Simulation summary

β-Si3N4 (space group P63/m), interstitial Zn, neutral, 1e20 defects/cm³, averaged over directions / PBEsol (partly with r2SCAN force constants) + T-matrix and Boltzmann transport (remark: the same calculation in r2SCAN missed its lab check; this method makes the pure crystal's conductivity far too high; rough, as an atom is too loosely held to be harmonic) / 300 K thermal resistivity rise due to defects 4.4 m K/kW
HfZrO4 (space group P21), interstitial Cr, an ordered alloy / DD-RSH-CAM (remark: a lower state may be missing; less sure for a partly filled d or f shell; this method missed its lab check) / charge-state transition level (+4/+3) referenced to the VBM 0.83 eV / charge-state transition level (+4/+3) under the CBM 5.89 eV / charge-state transition level (+3/+2) referenced to the VBM 4.51 eV / charge-state transition level (+3/+2) under the CBM 2.21 eV / charge-state transition level (+2/+1) referenced to the VBM 5.03 eV / charge-state transition level (+2/+1) under the CBM 1.69 eV
tetragonal TiSrO3, Ru dopant on a Ti site (RuTi), N↑ − N↓ equivalent to 2 μB at q = +2 and 3 μB at q = +1 / HISS + one-dimensional multiphonon theory with HSE06 coupling (remark: the carrier changes its orbital on the way; depends on the cell's size; may include a distortion of the host itself; such values missed their lab check badly, and real capture can be far faster) / hole capture cross section by direct multiphonon emission at room temperature for the defect in charge state +1 4e-17 cm²
HF2⁻-induced splitting of the Si–Si linkage in Si(SiH3)2F-SiH3 (a molecular model of silicon) in water with NH4⁺ present, with 3 extra water molecules treated explicitly, 1 mol L⁻¹ preassembled etchant, via an associative pathway / LC-ωPBE-D3(BJ)/SMD//B3LYP-D4 (remark: this method missed its lab check) / Gibbs free energy of the reactant complex relative to the separated reactants at 25 °C 15.2 kJ mol⁻¹ / ΔG(separated reactants → intermediate adduct) at 25 °C 21.5 kJ mol⁻¹ / free energy of the second transition state (Si–Si bond breaking, 2 hydrogen transfers) with respect to the isolated reactants at 25 °C 102.5 kJ mol⁻¹ / Gibbs free energy change from the separated reactants to the product complex at 25 °C -79.6 kJ mol⁻¹
initial complex formed between YCl3 and HCOOH in the gas phase before protolytic cleavage to Y(HCOO)Cl2 and HCl, spin singlet / ωB97M-V//ωB97X-D3(BJ) (remark: not checked against measurements) / H_rel (298 K, separated reactants as zero) -150.2 kJ mol⁻¹
amorphous In-Ga-Zn oxide (In:Ga:Zn = 10:1:1), Ga atom (bonded to 4 O; 1.50 Å from the defect) at an O vacancy (charge 0; the missing O was bonded to 2 Ga and 1 Zn; nearest metals Ga at 1.5 Å, Ga at 1.7 Å, Zn at 2.1 Å, Ga at 3.2 Å and In at 3.5 Å) / HSE06 on r2SCAN geometries (remark: such values missed their lab check; a learned potential made the glass; it may ionize in a larger cell) / ⁷¹Ga quadrupole coupling C_Q (eQV_zz/h) -16.3 MHz
interstitial Ag in OSG (SiCOH) (a quarter of bridging linkages CH2), +1 charge state, average over supercells / DD-PBE0 on r2SCAN geometries (remark: not checked against measurements; the glass is a bond-switching model) / barrier for 10 Å migration out of its deepest site 0.74 eV
the transition state of the gas-phase protolysis Si(CH3)3(N(CH3)2) + CH3SH → Si(CH3)3(SCH3) + HN(CH3)2, singlet path / ωB97X-D3(BJ) / incipient H–N bond distance 1.05 Å / Mayer bond order between the bond-forming H and N atoms 0.81
the aqueous cleavage of the Si-H bond of Si(SiH3)3-H (a cluster model of silicon) by F⁻, 2 further explicit waters, etchant at 1 mol/L, associative path / ωB97M-V/SMD//B3LYP-D4 (remark: this method missed its lab check) / Gibbs free energy of activation ΔG‡ at 25 °C for the greatest climb from the reactants or any previously reached minimum 99.8 kJ mol⁻¹ / log10 of the pseudo-first-order Eyring rate constant per bond in s⁻¹ at 25 °C and 1 mol/L etchant -4.7 / log10 of the bimolecular Eyring rate constant per bond (L mol⁻¹ s⁻¹, 25 °C, dilute limit) -4.7
amorphous ternary oxide containing gallium and zinc in a mole ratio of 1 to 1, Ga atom (neighbours O at 1.83, 1.84, 1.86 and 1.95 Å; nearest metal Zn at 2.77 Å; 4.62 Å from the defect) at an O vacancy holding one H (charge 0; as H on metal; the missing O was bonded to 1 Ga and 2 Zn; nearest metals Ga at 1.7 Å, Zn at 2.0 Å, Zn at 2.1 Å, Ga at 2.9 Å and Zn at 3.3 Å) / HSE06 on r2SCAN geometries (remark: a learned potential made the glass; it may ionize in a larger cell; this form is never the stable one in HSE06) / local s spin magnetization inside the PAW sphere 0.004 electrons / α minus β p-electron population in the atom's PAW sphere 0.002 electrons / d spin density integrated over the atom's PAW sphere 0.000 electrons
α-cristobalite SiO2(101) with 4.9 single silanols per nm², etch step (*NH)SiF2(CH3) + HF(g) + H2O(g) → *NH2 + H2O(g) + SiF3(CH3)(g) (HF breaking the last Si-N back bond, with H2O as the proton's relay), 1.63 nm² cell / RPBE//r2SCAN+rVV10 (remark: r2SCAN+rVV10 missed its lab check on barriers) / E(TS) − E(adsorbed reactants) 0.91 eV / transition-state energy relative to the separated reactants 0.15 eV / reverse activation energy relative to the adsorbed products 1.07 eV / effective activation energy Ea,eff (largest rise from any state to any subsequent state, desorption included) 0.91 eV
isolated Mn_ad on Al(111) (biaxial tension, ε = 1.5%) / transition-state theory on PBEsol with r2SCAN+rVV10's prefactor (remark: not checked against measurements; only a scale, as the barrier is under 3 kT) / single-path hopping rate in the most favorable direction at 25 °C 3.4e+11 s⁻¹ / single-path hopping rate in the most favorable direction at 100 °C 5e+11 s⁻¹ / single-path hopping rate in the most favorable direction at 250 °C 7.7e+11 s⁻¹ / single-path hopping rate in the most favorable direction at 400 °C 9.9e+11 s⁻¹
SiH2Cl2* dissociation to SiH2Cl* + Cl* over Si-precovered, Si-terminated tetragonal WSi2(112) (14.5 adatoms/nm²), A = 1.24 nm² / harmonic transition-state theory on RPBE//rev-vdW-DF2 (remark: the surface itself rearranges; the layer rearranges into a lower form than its reference; an adsorbed state may be short-lived; the search may have missed a lower arrangement of the layer) / log10 of the forward rate constant in s⁻¹ at 200 °C 5.5 / log10 of the forward rate constant in s⁻¹ at 300 °C 6.6 / log10 of the forward rate constant in s⁻¹ at 400 °C 7.4
amorphous ternary oxide containing gallium and zinc in a mole ratio of 1 to 2, Zn atom (bonded to 4 O at 1.93 to 2.04 Å) (the lower in coupling of 2 such), pristine, quenched model 4 / r2SCAN with semicore states (remark: such values missed their lab check; a learned potential made the glass) / zinc-67 quadrupolar coupling C_Q -14.9 MHz
ScAl3 (space group No. 221), substitutional Ga solute on the Al site at a coherent (111) twin boundary, mirror twin, relative to the corresponding bulk site / PBEsol on rescaled r2SCAN geometries (VASP) (remark: not checked against measurements) / segregation energy at a site with 8 aluminum and 4 scandium neighbours, 0.0 Å from the fault centre -0.034 eV / segregation energy at a site with 8 aluminum and 4 scandium neighbours, 2.3 Å from the fault centre 0.019 eV
bare Pt(111), Cl atom (in Cl4W; bonded to W, and to Pt of the surface) of the adsorbed product of the step WCl5 → WCl4* + Cl*, coverage 0.94 per nm² / r2SCAN+rVV10 (remark: the program warned about the relaxation's electronic state; the product may have lower forms) / d(Cl–W) 2.63 Å / distance from adsorbate Cl to the bonded surface Pt atom 2.37 Å / vertical distance above the highest heavy atom of the adsorbate-free surface 2.4 Å